1. rhombohedral BaTiO<sub>3</sub> [R3m], substitutional ruthenium on the barium site: r2SCAN with HSE06 band edges (remark: a further charge may be stable; the carriers may be the host's own; a charge may not be stable) minimum stable charge state -2 e
2. yttrium aluminum garnet (Y<sub>3</sub>Al<sub>5</sub>O<sub>12</sub>), substitutional niobium on the aluminum site, on the 16a site with 6 O neighbours at a mean 1.92 Å: DD-RSH-CAM (remark: the carriers may be the host's own; a charge may not be stable) minimum stable charge state -2 e
3. cubic ordered Ga<sub>0.25</sub>Al<sub>0.75</sub>P [P-43m], nitrogen interstitial, an ordered alloy: r2SCAN with HSE06 band edges (remark: a lower state may be missing) minimum stable charge state -1 e
4. zeta-Nb<sub>2</sub>O<sub>5</sub>, tungsten interstitial: r2SCAN with HSE06 band edges (remark: a lower state may be missing; a further charge may be stable) minimum stable charge state 0.00 e